pristine anatase TiO2(101), ordered monolayer of the sulfonic acid C10H5F17O3S (R-SO3H → RSO3* + H*, R = 1H,1H,2H,2H-perfluorodecyl, H* on a surface anion), molecular coverage 3.45 nm⁻², 2 per periodic cell by rev-vdW-DF2 => tail gauche bond count 0 per cell, mean number of adsorbate–substrate bonds 1.5 per molecule, mean bond length between adsorbate O and surface Ti 2.07 Å